First-principles data

monoclinic Ag₄Hg₂SiGeS₆Te₂ (space group Pm, monoclinic) / OFR2 (remark: doubtful: it includes the strain energy of another functional's geometry) / excess enthalpy over a mechanical mixture of Cm Ag₂HgGeS₃Te and Cm Ag₂HgSiS₃Te 0.563 meV atom⁻¹